Computed values

When a surface Ir atom (bonded to H and 9 Ir, and to Si of the adsorbate; 0.2 Å above the adsorbate-free surface's top heavy atom) beside reacted SiHCl3 (split into Cl2Si (on Ir), H (on Ir) and Cl (on Ir)) on clean (111) surface of iridium (at a coverage of 0.98/nm²) is calculated with r2SCAN ΔSCF on r2SCAN+rVV10 geometries (remark: its lab check passed, but had no case like this; other products may be lower), the Ir 4f7/2 binding energy (referenced to the Fermi level, calibrated to one measured line) is 60.80 eV, the binding energy offset of the iridium 4f7/2 photoemission peak from the substrate's own peak is -0.01 eV, the initial-state contribution to the substrate-referenced iridium 4f7/2 binding-energy shift is -0.31 eV and the screening component of the substrate-referenced iridium 4f7/2 binding-energy shift is 0.30 eV.